Simulation summary

| Compound | Space group | Method | Volume [Å3/atom] |
|---|---|---|---|
| tantalum nickel sulfide (Ta2NiS5) | Cmcm | BEEF-vdW | 21.3 |